{"formula": "hcp Zn (10-10)", "case": "9.1 Å film", "xc": "LDA", "workfunction [eV]": 4.6, "experimental value": "Zn (hcp, P63/mmc): work function 4.33 eV (photoelectric)"}
{"formula": "CuO", "sg": "P42/mmc", "case": "(101) surface, 10.3 Å film", "xc": "PBEsol+D3(BJ)", "workfunction [eV]": 5.1, "experimental value": "CuO (C2/c): work function 5.34 eV (photoemission)"}